## gas-phase dissociative ionization e⁻ + Hf(NMe2)3(OH) → Hf(NMe2)2(OH) + NMe2⁺ (rearranged) + 2 e⁻
PBE0-D3(BJ)//ωB97X-D3(BJ) results
remark: not checked against measurements
thermochemical threshold E_th(0 K): 9.80 eV

## gas-phase dissociative ionization e⁻ + MnCp(C2H4)(CO)2 → MnCp(C2H4)(CO) + CO⁺ + 2 e⁻
r²SCAN-D4//ωB97X-D3(BJ) results
remark: not checked against measurements; the double hybrid and the other functionals disagree; a ground state's spin is unsure
thermochemical threshold E_th(0 K): 15.72 eV